DFT results

When RbAuSe (Cmcm) (on the lattice of CsAuSe) is calculated with DFT-PBEsol, the calculated minimum direct band gap is 1.889 eV.
We ran DFT-PBEsol on CdZn5STe2Se3 (Cm, no. 8) and found that its conduction-band effective mass is 0.10 m_0.
We ran PET-OMAD-S (machine-learned potential) on Sc3SnTe2 (Immm, no. 71) (remark: without LO-TO splitting) and found that its highest optical phonon frequency at Γ is 231 cm-1.
When V2TaMoSi4 (Pmm2, no. 25) is calculated with DFT-PBEsol, the density of electronic states g(E) within roughly 0.2 eV on either side of the Fermi level is 0.611 states/eV per atom, the polycrystalline shear modulus in the Voigt-Reuss-Hill approximation is 54.87 GPa, the Hill-averaged Young's modulus is 150.0 GPa, the Poisson's ratio νH in the Hill approximation is 0.367, the longitudinal wave speed cL in a polycrystal is 5.982 km s⁻¹ and the vt (polycrystal) is 2.741 km s⁻¹.
When Na3HF2 (P-3m1, no. 164) is calculated with DFT-PBEsol, the average volume per atom is 12.8 Å³ per atom.
We ran DFT-r2SCAN on Zn3S2Te (R3m, no. 160) and found that its lattice parameter a is 3.985 Å, its lattice constant c is 29.39 Å, its density is 4.781 g cm⁻³ and its average nearest-neighbour interatomic distance is 2.381 Å.
We ran TPSS on Fr2MoOBr5 (I4mm, no. 107) and found that its magnetic moment is 0.11 Bohr magnetons per atom.
We ran PET-OMat-S (machine-learned potential) on Sc2InN3 (Cmcm, no. 63) and found that its average κL at room temperature is 11.22 W m-1 K-1 and its orientation-averaged phonon thermal conductivity at room temperature for isotopically pure material is 11.23 W m-1 K-1.
We ran DFT-r2SCAN on MgHfO3 (magnesium hafnate) (R3c, no. 161) (remark: doubtful) and found that its lattice thermal conductivity κL along c at room temperature is 13.53 W m-1 K-1.
We ran DFT-r2SCAN on Y2TiInN (P4/mmm, no. 123) and found that its calculated Eg is 0.00 eV.
We ran DFT-r2SCAN on CuZn2AlTe4 (I-42m) and found that its formation energy is -0.50 eV atom⁻¹.
We ran DFT-HSE06 on VNi5 (P-62m, no. 189) (remark: without LO-TO splitting) and found that its highest optical phonon frequency at Γ is 307 cm-1.
We ran TM on Ti3C2 (P-3m1) and found that its average volume per atom is 11.9 Å³ per atom.
When La2Sc3P4As (Imm2, no. 44) (+0.8% biaxial strain in the (010) plane) is calculated with DFT-HSE06, the density of electronic states g(E) within roughly 0.2 eV on either side of the Fermi level is 0.054 states/eV per atom, the strain energy is 1.853 meV/atom and the avg. in-plane stress (+ = tension) is 1.602 GPa.
When SnSiGe2S4Se4 (C2/m, no. 12) is calculated with rVV10, the density of electronic states g(E) within roughly 0.4 eV on either side of the Fermi level is 0.232 states/eV per atom, the highest zone-center phonon frequency of the computed cell is 423.8 cm-1 and the mixing energy relative to SnGeS2Se2 and SiGeS2Se2 in the P-3m1 structure is 8.177 meV/atom.
When CaY2SnO6 (R3) (+1.5% biaxial strain in the (10-10) plane) is calculated with DFT-PBEsol, the strain energy is 3.854 meV/atom and the avg. in-plane stress (+ = tension) is 2.979 GPa.